Simulation summary

BaCoO6PbU (I-4m2, tetragonal)
functional: HSE06
remark: doubtful: the run may have ended in a false, metastable or unconverged electronic or spin state
maximum atom-resolved spin moment: 0.844 μ_B

GaMn3 (Fm-3m, cubic)
functional: LDA (VWN)
remark: not the ground state
density of electronic states g(E) within roughly 0.2 eV on either side of the Fermi level: 1.449 states/eV per atom
average electron speed at the Fermi level: 1.416 10⁵ m/s
spin polarisation in the vicinity of the Fermi level: 56.72 %
maximum atom-resolved spin moment: 2.897 μ_B
observed: GaMn3 (D0_22, I4/mmm): ordered moment 3.29 μB (for Mn, 2b site, total magnitude, tilted 21 deg from c-axis, neutron diffraction)